Simulation summary

α-cristobalite SiO2(101) with 4.9 single silanols per nm², band of the Si-O stretch of O bonded to Hf and Si (mixed with the Hf-O stretch of O bonded to Hf and Si; the higher in wavenumber of 2 such; one mode per cell) at the reacting site after the step Hf-O-H* + SiMe3(NMe2) → Hf-O-SiMe3* + HNMe2 (earlier: HfCl4 binds at O-H and loses Cl as HCl, then H2O replaces the grafted group's Cl with OH, releasing HCl (three times)), 1.6 nm² cell
functional: PBEsol
remark: such values missed their lab check in r2SCAN+rVV10; another conformer than in r2SCAN+rVV10; the product may have lower forms
harmonic wavenumber: 1040 cm-1